Simulation summary

When SiO$_{2}$ (P3$_{1}$21) (low-quartz structure, tension ∥ [2$\bar{1}$$\bar{1}$3], all other σ$_{ij}$ = 0) is calculated with r²SCAN (remark: the indices depend on the axes' setting, which may be turned 180° about c from the usual one), the distance between the Si-O neighbours that the load stretches most (at 0% tensile strain) is 1.617 Å, the distance between the Si-O neighbours that the load stretches most (at 1% tensile strain) is 1.618 Å, the distance between the Si-O neighbours that the load stretches most (at 2.5% tensile strain) is 1.620 Å, the distance between the Si-O neighbours that the load stretches most (at 5% tensile strain) is 1.623 Å, the distance between the Si-O neighbours that the load stretches most (at 6.2% tensile strain) is 1.625 Å and the distance between the Si-O neighbours that the load stretches most (at 6.6% tensile strain) is 1.625 Å.